First-principles data

r2SCAN+rVV10 run on germanium (100) surface, initially bare with p(2×2) buckled dimers, with 9.4 × 10¹⁴ N atoms/cm² adsorbed, 1.28 nm² cell (remark: a rebuilt layer, which a real surface needn't reach; this method missed its lab check on level shifts) finished: ΔV_vac relative to the unmodified surface, referenced to the bulk-like potential in the slab interior = -0.11 eV
RPBE//r2SCAN+rVV10 run on GaN(0001) with a mixed termination of 75% Ga–NH₂ and 25% Ga–NH₃, after Br replaces 1.0 × 10¹⁴ NH₂ per cm², 1.05 nm² cell (remark: the polar slab has an unscreened field) finished: ΔV_vac relative to the unmodified surface, referenced to the bulk-like potential in the slab interior = 0.33 eV